Calculated properties

- m-HfO2, Nb_Hf-V_O pair, charge -3, spin 1, on the O site with 3 Hf at a mean 2.08 Å, about C1 symmetry, nucleus: Nb with 4 O at 2.10 to 2.24 Å and 1 Hf at 2.78 Å, part of the defect and with the most spin: HSE (remark: transition-metal guests' couplings missed their lab check; the ground state is unsure; the orbital term is left out, and may be large) axial ⁹³Nb hyperfine coupling b (A∥ = a + 2b) 20.8 MHz